formula, symmetry, theory, remark, electron band mass [m_0]
AgLi3Cl3Br, No. 107, DFT (PBE), -, 0.40
CdMgCa2Si4O12, No. 5, PW91, -, 0.44
Ga5InAl2As8, No. 8, DFT (PBE), -, 0.03
Mg2SiSe6S, R3, DFT-LDA, doubtful, 0.26